First-principles data

r²SCAN+D4 run on CsSiH2 in C2 finished: formation energy per atom = -0.2 eV/atom
HSE run on GeMn2Pd in P4/mmm (remark: without LO-TO splitting) finished: ω_max(Γ) = 230 cm⁻¹
PET-MAD-S 1.6 (machine-learned potential) run on LiTiRhGe in F-43m (remark: without LO-TO splitting) finished: ω_max(Γ) = 397 cm⁻¹
OFR2 run on CoGa3Ni2 in P4/mmm, under 6 GPa pressure finished: N(E) within ~0.2 eV of E_F = 0.498 states/eV per atom
rVV10 run on arsenic selenide in C2/m, uniaxial ε_[010] = -1.5%, ε_⊥ = 0 finished: lowest zone-center optical phonon frequency (negative if imaginary) = 46.29 cm⁻¹
SevenNet-l3i5 (machine-learned potential) run on ordered SrHf0.5Zr0.5O3 in I4/m finished: ω_max(Γ) of the simulation cell = 794.5 cm⁻¹
r²SCAN+SOC run on CoSi2Zr2 in C2/m, uniaxial strain ∥ [100]: -3% finished: N(E) within ~0.2 eV of E_F = 0.629 states/eV per atom
HSE run on Ca2IrO3 in Immm finished: N(E) within ~0.2 eV of E_F = 0.266 states/eV per atom